orthorhombic Be2 S2 Se1 Zn1 (Cmc21) by MACE-MPA-0 (machine-learned potential) => G_H 41.80 GPa, Hill-averaged Young's modulus 106.7 GPa, Poisson's ratio ν_H in the Hill approximation 0.277, polycrystalline longitudinal sound velocity 6.102 km s⁻¹, aggregate shear-wave velocity V_S 3.392 km s⁻¹, Debye characteristic temperature from elastic data 435.2 K
orthorhombic Co6 Fe5 Mn1 (Cmmm) by DFT-r2SCAN (remark: doubtful: it includes the strain energy of another functional's geometry) => heat of formation 0.09 eV atom⁻¹
orthorhombic Co1 Ga4 Pt1 Sc2 (Amm2) by MACE-MPA-0 (machine-learned potential) => heat of formation -0.71 eV atom⁻¹
monoclinic As2 Cs1 H1 Mo1 O9 (P21/c) by DFT-PBEsol => incompressibility 16 GPa
cubic Nb7 Ru1 (Im-3m), uniaxial [001] strain of +3% by GFN1-xTB (tight binding) => atomic volume 18.2 Å^3/atom
triclinic C8H8N18O8 (P-1), (001) biaxial strain, ε = +1% by HSE06+D3 => longest O–neighbour distance in the first coordination sphere 1.225 Å, perpendicular strain ε_⊥ along the (001) normal -0.497 %
trigonal Ga1 In2 N3 Ni9 (P-3m1) by DFT-PBEsol => heat of formation -0.21 eV atom⁻¹
trigonal Ag2 C2 Ca1 O6 (P-3) by SCAN (remark: doubtful) => hole effective mass (harmonic mean over directions) 2.240 m_e
tetragonal Al1 Co5 Cu1 (I4mm) by DFT-PBEsol => electronic DOS in a window of about ±0.2 eV centered on the Fermi energy 1.074 states/eV per atom, spin polarisation in the vicinity of the Fermi level -62.78 %, maximum atom-resolved spin moment 1.709 μ_B
cubic AlN (F-43m), at 9 GPa by SCAN+rVV10 => CBM effective mass 0.37 m_e
monoclinic Re1 S3 Se3 W2 (Cm) by HSE06+D3(BJ) => calculated band gap 0.00 eV
tetragonal Co1 Ru1 Sc4 (I422), at 8 GPa by DFT (LDA) => calculated band gap 0.00 eV
tetragonal Ca1 Ge1 Li2 Se4 (I-42m) by mBEEF (remark: doubtful: it relaxed to a cell whose proportions differ from the given one's by over 8%) => atomic volume 23.3 Å^3/atom
hexagonal In6 Ir1 Se1 Te1 (P-62c) by PET-MAD-S 1.6 (machine-learned potential) (remark: without LO-TO splitting) => highest Γ-point phonon frequency 160 cm-1
tetragonal Cr1 Rh4 (I4/m) by revTPSS => electronic DOS in a window of about ±0.2 eV centered on the Fermi energy 1.022 states/eV per atom, spin polarisation in the vicinity of the Fermi level 23.36 %, maximum atom-resolved spin moment 2.263 μ_B
tetragonal B2 Co2 La1 Lu2 O3 (I4/mmm) by WC => electronic DOS in a window of about ±0.2 eV centered on the Fermi energy 0.288 states/eV per atom